Simulation summary

Q: What does HSE03 give for Al₆Ga₄InN₁₂Sc (space group P1, #1) (remark: doubtful: it includes the strain energy of another functional's geometry)?
A: The energy relative to the composition-weighted average of InGa₂Al₃N₆ and ScGa₂Al₃N₆ in their Cm forms is -2.089 meV per atom.